Compound; System; Functional; Remark; Result
ZrO₂ (polar orthorhombic Pca2₁) doped with Sr on 3.12% of the cation sublattice and charge-balanced by vacancies on 1.56% of O sites; (001) film at +3% biaxial strain, one quasi-random Zr31SrO63 cell, uniform polarization reversal with oxygen crossing the cation planes, through Pbcm; HSE06 on r2SCAN+rVV10 geometries; not checked against measurements; polarisation switching barrier 187.3 meV per formula unit
polar Pca2₁ phase of HfO₂ with 6.25 cat.% Al and F on 3.12% of anion sites; stress-free, one quasi-random Hf30Al2O62F2 cell, uniform polarization reversal with the polar and spacer layers swapping roles; DFT-PBEsol; not checked against measurements; "polarisation switching barrier 68.6 meV per formula unit; ΔE(reversed − initial), same dopant site occupancy 32.3 meV per formula unit; switched charge density along c divided by two (Ps) 46.8 μC/cm²"
cation-codoped polar orthorhombic HfO₂ containing Sc (12.5% of cation sites) and Ta (12.5% of cation sites); stress-free, one quasi-random Hf24Sc4Ta4O64 cell, lowest unconstrained path found for polarization reversal in 32 formula units; r2SCAN+rVV10; not checked against measurements; polarisation switching barrier 54.3 meV per formula unit
wurtzite-structure GaN containing 16.7 at.% magnesium and 16.7 at.% titanium relative to total cations; stress-free, one quasi-random Ga32Mg8Ti8N48 cell, lowest unconstrained path found for polarization reversal in 48 formula units; DFT (LDA); not checked against measurements; polarisation switching barrier 92.1 meV per formula unit